First-principles data

1. Li4SnSiSb4 [Amm2]: PBEsol theoretical band gap 0.00 eV
2. Hf₂TiO₆ [Immm, no. 71], pressurized to 4 GPa: r²SCAN0 theoretical band gap 4.36 eV
3. RhPt [P6̄m2, no. 187], pressurized to 8 GPa: TPSS theoretical band gap 0.00 eV
4. GeBiSb3Se7 [P3m1]: HSE06@PBE (remark: doubtful: the step to a band edge, which was taken from another method's bands, may not hold here) theoretical band gap 0.22 eV